1. amorphous InGaZnO4 (cooled at 3 K/ps), Zn atom (bonded to 4 O; 3.04 Å from the defect) at interstitial H (charge -1; as H on metal; nearest metals In at 1.9 Å, In at 2.0 Å, Ga at 2.7 Å, Ga at 2.8 Å and Zn at 3.0 Å): r2SCAN meta-GGA (remark: not checked against measurements; a learned potential made the glass; usually not the lowest form at this charge; without the cell's charged background, about 0.2 eV higher per unit of positive charge; with the core hole its sign may differ) ΔEB(Zn 1s, initial state) with respect to the pristine-film Zn average -0.12 eV, initial-state ΔBE(Zn 1s) vs. the same atom without the defect -0.08 eV